Within PBEsol, the orthorhombic Sc₂InY₂N₅ (010) surface (Immm, no. 71) (slab thickness = 7.0 Å) is found to have an ionisation energy of 3.72 eV.
Within LDA+SOC, a sheet of GeBrI (P3m1) (1 layer) (remark: doubtful) is found to have an ionisation energy of 6.09 eV.
Within r2SCAN, an ultrathin sheet of triclinic MoTe₄Br (P-1, no. 2) (2 monolayers) is found to have an ionisation energy of 5.13 eV.
the rhombohedral MgCdSe₂ (11-20) surface (R-3m, no. 166) (slab thickness = 3.9 Å) was studied in PBEsol, where its ionisation energy equals 5.31 eV.